Formula	Space group	Method	Result
ZrTa4B10	R-3m	r2SCAN	calculated band gap 0.0 eV
cadmium ejected from its site in the InSb lattice	-	PBEsol with the dimer method	barrier to recombination 0.215 eV